Simulation summary

MACE-MPA-0 (machine-learned potential) predicts that Cu1 In1 Pd1 (C2/m) has a bulk modulus B0 of 106 GPa.